ZrSSe (S-Zr-Se from the top) on GaSe in the AbbA CaB stacking, atomic planes listed from the bottom, A/B/C for anions, layers strained to share one in-plane unit cell by optB86b-vdW (remark: not checked against measurements; sensitive to the choice of valence shells) => energy relative to AbbA BcA stacking 13.63 meV per unit cell, interlayer spacing between the facing atomic planes 3.182 Å